Computed values

* unmodified α-Al<sub>2</sub>O<sub>3</sub>(0001) surface, reaction Al(acnac)* + Hacnac(g) → Al(acnac)2* + H* (on O) (acnac = 4-iminopent-2-en-2-olate) at a top Al atom (originally bonded to 3 O), 1.37 nm² cell: RPBE//r2SCAN+rVV10 (remark: not checked against measurements; a state may be metastable; crowded by its periodic images) reaction energy of the ligand's uptake -1.14 eV
* HCl attack on Si(OH)<sub>3</sub>-OH in water with cleavage of the Si-O bond, 3 further explicit waters, etchant at 1 mol/L, its parts already together, associative path: ωB97M-V/C-PCM//B3LYP-D4 (remark: this method missed its lab check) G<sub>rel</sub> of the reactant complex (RC) at 25 °C, with the infinitely separated reactants set to zero 14.9 kJ mol⁻¹, free energy of TS1 with respect to the isolated reactants at 25 °C (Si–Cl formation with 2 H transfers) 51.8 kJ mol⁻¹, G<sub>rel</sub> of the intermediate (adduct, 25 °C, separated reactants as reference) 50.5 kJ mol⁻¹, free energy of the second transition state (Si–O bond breaking) relative to the isolated reactants at 25 °C 70.8 kJ mol⁻¹, ΔG(separated reactants → product complex) at 25 °C 37.5 kJ mol⁻¹
* bare (110) face of molybdenum, reaction [C5H14NSi]* + Mo(MeCp)(CO)2(NO) → MeCp* + [C5H14NSi]Mo(CO)2(NO)* (Mo(MeCp)(CO)2(NO) = dicarbonyl(methylcyclopentadienyl)(nitrosyl)molybdenum) at a full inhibitor layer of (dimethylamino)trimethylsilane (bound by SiMe3(NMe2) → SiC5H14N* + ½ H2; 2.0 per nm²), 1.54 nm² cell: rev-vdW-DF2//r2SCAN+rVV10 (remark: not checked against measurements) ΔE<sub>r</sub> for forming the adsorbed products from the non-interacting reactants 1.13 eV
* OH-terminated amorphous HfO<sub>2</sub> (6.7 OH nm⁻²), S atom (bonded to H and C, and to Hf of the surface) of intact adsorbed EtSH, coverage 0.84 per nm²: PBEsol ΔSCF on r2SCAN+rVV10 geometries (remark: its lab check passed, but had no case like this; one small patch, and a learned potential made the glass) binding energy E<sub>b</sub> of the sulfur 2p3/2 level with respect to the vacuum level of the surface without adsorbates (calibrated to one measured line) 168.25 eV
* surface reaction SiCl<sub>2</sub>N(CH<sub>3</sub>)<sub>2</sub>(a) → N(CH<sub>3</sub>)<sub>2</sub>(a) + SiCl<sub>2</sub>(a) over Si-terminated PtSi(011) (axes b < a < c): optB88-vdW//rev-vdW-DF2 (remark: not checked against measurements) ΔE<sub>r</sub> (each adsorbed species calculated separately) 0.08 eV
* gaseous ZnF⁻, singlet, anion of: zinc monofluoride: ωB97X-D3(BJ) Hirshfeld partial charge on zinc -0.45 e, Hirshfeld partial charge on fluorine -0.55 e
* TiN in Fm-3m, diffusion of interstitial Mo: HSE06 on r2SCAN geometries (remark: not checked against measurements; a hybrid on so coarse a k-mesh is unreliable in a metal) activation energy for migration in three dimensions 1.32 eV
* defect of charge +2 consisting of holes self-trapped as a peroxide in an amorphous oxide of indium, gallium and zinc in the atomic ratio 4:1:1, on atoms within a few Å of an O site at the top of the valence band, originally bonded to Zn at 1.91 Å, Zn at 1.91 Å, In at 2.12 Å: HSE06 (remark: a learned potential made the glass; not checked against measurements, and a related check on crystals missed; a single hole may be bound too weakly; one site in one model) effective U parameter (correlation energy) -0.61 eV
* Σ9 (114)[1-10] symmetric tilt grain boundary in bcc Ta: PBEsol + Landauer transport (remark: the same calculation in r2SCAN missed its lab check; may include another fault beside the boundary; may depend on the cell's size) area-specific resistance 1.18 fΩ m², electron reflection coefficient R (mean) 68.0 %, G/A (Landauer) 0.5775 ×10¹⁵ S/m²
* OH-terminated amorphous SiO<sub>2</sub> (4.1 OH nm⁻²), C atom (in C4H12N, which has no bond to the surface; bonded to 2 H, N and C; one of 2 alike) of reacted HNEt2 (turned into C4H12N (with H from the slab, with no bond to the surface)), coverage 0.69 per nm²: PBEsol ΔSCF on r2SCAN+rVV10 geometries (remark: its lab check passed, but had no case like this; one small patch, and a learned potential made the glass; the surface is metastable, as it has a lower form; other products may be lower) binding energy E<sub>b</sub> of the carbon 1s level with respect to the vacuum level of the surface without adsorbates (calibrated to one measured line) 292.17 eV
* aqueous oxidation of the Si-Si bond of SiH2-SiH2 in the ring SiH2(SiH2)3 (a cluster model of amorphous silicon) by H2O2, 3 further explicit waters, etchant at 1 mol/L, one-step oxidation: ωB97M-V/C-PCM//B3LYP-D4 (remark: this method missed its lab check) G<sub>rel</sub> of the reactant complex (RC) at 25 °C, with the infinitely separated reactants set to zero 27.8 kJ mol⁻¹, Gibbs energy of the transition state relative to the separated reactants (2 Si-O bonds form, Si-Si breaks, O-O breaks and 3 H transfers, 25 °C) 125.0 kJ/mol, ΔG(separated reactants → product complex) at 25 °C -508.9 kJ mol⁻¹
* amorphous InGaZnO<sub>4</sub> quenched at 270 K/ps, O atom (bonded to 1 In, 2 Ga and 1 Zn; 3.15 Å from the defect) at an O vacancy holding one H (charge +1; as H on metal; the missing O was bonded to 2 In and 2 Ga; nearest metals Ga at 1.9 Å, In at 2.2 Å, Ga at 2.6 Å, In at 2.8 Å and In at 3.5 Å): LAK on r2SCAN geometries (remark: such values missed their lab check; a learned potential made the glass) ¹⁷O quadrupole coupling constant (C_Q) -2.42 MHz
* adsorbate-free Co (0001) facet, Cl atom (bonded to 3 Co of the surface) of reacted AlMe2Cl (split into CH3Al (on Co), CH3 (on Co) and Cl (on Co)), coverage 1.19 per nm²: r2SCAN+rVV10 (remark: other products may be lower) minimum adsorbate–substrate bond length d(Cl–Co) 2.34 Å, d<sub>max</sub>(Cl–Co) to the surface 2.36 Å, z − z(top heavy atom of the adsorbate-free surface) 1.9 Å
* the aqueous cleavage of the Ge-O bond of Ge(OH)3-OSi(OH)3 (a cluster model of SiGe's oxide) by HCl, 3 further explicit waters, etchant at 1 mol/L, its parts already together, associative path: r2SCAN-D4/SMD//B3LYP-D4 (remark: this method missed its lab check; the change with temperature is unreliable) log10 of the Eyring rate constant per bond (s⁻¹) at 80 °C and 1 M preassociated etchant 7.4
* ordered In<sub>0.75</sub>Al<sub>0.25</sub>As in P-43m, Ta substitutional on In, an ordered alloy: r2SCAN+rVV10 (remark: the spin is unsure) number of unpaired electrons per defect of charge +2 0.0, number of unpaired electrons per defect of charge +1 1, number of unpaired electrons per defect of charge 0 2, m<sub>loc</sub>(Ta), q = +1, PAW-sphere projection 0.66 μB, m<sub>loc</sub>(Ta), q = 0, PAW-sphere projection 1.18 μB
* polar orthorhombic Hf<sub>0.5</sub>Zr<sub>0.5</sub>O<sub>2</sub> (space group 29) with cation-site Be at 9.38% and compensating O vacancies on 4.69% of the O sublattice, stress-free, one quasi-random Zr15Hf14Be3O61 cell, single domain, axis 1 the long one and 3 along the polarization as counted from fluorite: r2SCAN+rVV10 frozen-ion piezoelectric stress coefficient e33 0.39 C/m², internal-strain part of the piezoelectric stress constant e33 -1.14 C/m², frozen-ion elastic constant C33 417 GPa